Simulation summary

rev-vdW-DF2 run on bare monoclinic HfO2(-111), ordered monolayer of the thiol C10H5F17S (R-SH → RS* + H*, R = 1H,1H,2H,2H-perfluorodecyl, H* on a surface anion), 2.29 molecules per nm², 1 per cell (remark: this kind of calculation missed its lab check; such changes were mostly too negative) finished: change in work function on coating (the step in the vacuum level, with no band bending) = -0.40 eV